DFT results

diamond cubic Si, selenium–vacancy pair (SeSi–VSi), charge +1, spin 1/2, about Cs symmetry, nucleus: Si with 4 Si at 2.35 to 2.36 Å, 5.89 Å from the atom with the most spin by r²SCAN on HSE06 geometries (remark: the isotropic part lacks core polarization) => ²⁹Si isotropic hyperfine coupling constant -12.3 MHz, anisotropic ²⁹Si hyperfine constant b (A∥ = a + 2b) -1.82 MHz
α-quartz SiO2, substitutional carbon on the silicon site (CSi), charge -1, spin 1/2, about C1 symmetry, nucleus: Si with 4 O at 1.60 to 1.63 Å, 2.9 Å from the atom with the most spin by r²SCAN on HSE06 geometries (remark: this charge is never the stable one; the isotropic part lacks core polarization) => ²⁹Si isotropic hyperfine coupling constant -65.6 MHz, anisotropic ²⁹Si hyperfine constant b (A∥ = a + 2b) -4.16 MHz
4H-SiC, substitutional nickel on the silicon site (NiSi), 4H polytype, charge 0, spin 1, on the hexagonal site of Si, about Cs symmetry, nucleus: Si with 4 C at 1.88 to 1.89 Å, 3.1 Å from the atom with the most spin, mean of 2 alike by HSE06 (remark: the isotropic part lacks core polarization) => ²⁹Si isotropic hyperfine coupling constant -6.47 MHz, anisotropic ²⁹Si hyperfine constant b (A∥ = a + 2b) -0.76 MHz
beta-Si3N4 (P63/m), P on N's site, charge +1, spin 1/2, on the N site with 3 Si at a mean 1.73 Å, about C3h symmetry, nucleus: Si with 4 N at 1.72 to 1.74 Å, 3.97 Å from the atom with the most spin, mean of 6 alike by r²SCAN on HSE06 geometries (remark: this charge is never the stable one; the isotropic part lacks core polarization) => ²⁹Si isotropic hyperfine coupling constant -0.50 MHz, anisotropic ²⁹Si hyperfine constant b (A∥ = a + 2b) -0.20 MHz
zinc-blende Si0.5Ge0.5, native silicon interstitial (Si_i), an ordered alloy, charge -1, spin 1/2, about C1 symmetry, nucleus: Si with 1 Si at 2.35 Å and 3 Ge at 2.41 Å, 4.34 Å from the atom with the most spin by PBEsol on HSE06 geometries (remark: the state is in doubt; probably depends on the cell's size; the isotropic part lacks core polarization) => ²⁹Si isotropic hyperfine coupling constant -93.3 MHz, anisotropic ²⁹Si hyperfine constant b (A∥ = a + 2b) -1.95 MHz